Simulation summary

r2SCAN+rVV10 run on hexagonal ordered Ta0.5Nb0.5Se2 in P-6m2 finished: elastic stiffness C11 = 163 GPa, elastic stiffness C12 = 51.6 GPa, elastic stiffness C13 = 9.6 GPa, elastic stiffness C33 = 41.9 GPa, elastic stiffness C44 = 12.5 GPa
r²SCAN run on orthorhombic CaBi4Ti4O15 finished: elastic stiffness C44 = 43.8 GPa, elastic stiffness C55 = 65.4 GPa, elastic stiffness C66 = 75.0 GPa
r2SCAN+rVV10 run on tetragonal AsF5 in I4/m finished: elastic stiffness C11 = 24.0 GPa, elastic stiffness C12 = 10.8 GPa, elastic stiffness C13 = 10.0 GPa, elastic stiffness C33 = 239 GPa, elastic stiffness C44 = 21.0 GPa, elastic stiffness C66 = 15.6 GPa
r²SCAN run on orthorhombic Y6RuCu5 in Cmmm finished: elastic stiffness C11 = 129 GPa, elastic stiffness C12 = 57.1 GPa, elastic stiffness C13 = 54.7 GPa, elastic stiffness C22 = 128 GPa, elastic stiffness C23 = 55.8 GPa, elastic stiffness C33 = 128 GPa